DFT results

When the neutral Ga vacancy (V$_{Ga}$) (5-fold site) in Ga$_3$ZnAu$_4$Y$_2$ in P$\bar{4}$m2, #115 (30-atom cell) is calculated with HSE06, the electronic DOS in a window of about ±0.4 eV centered on the Fermi energy is 0.408 states/eV per atom.
When GaZn$_6$Ag$_3$B$_2$O$_{12}$ in I222, #23 is calculated with r²SCAN, the computed band gap is 0.71 eV.
We ran PBEsol on a vanadium-on-Ti substitution in Fe$_3$Ti$_2$Sc in P4/mmm, #123 (1 in 8) and found that its electronic DOS in a window of about ±0.4 eV centered on the Fermi energy is 0.695 states/eV per atom.
We ran optB88-vdW on a free-standing 2D crystal of MoWS$_3$Se in Pmc2$_1$, #26 (2 layers) (remark: doubtful) and found that its ionization potential is 5.93 eV.